First-principles data

BaCaInSbO6 [No. 4] by HSE06 → volume 13 Å³/atom
Gd2Si2O7 [C2/m] by r2SCAN, with HSE06's ε∞ → static dielectric constant 9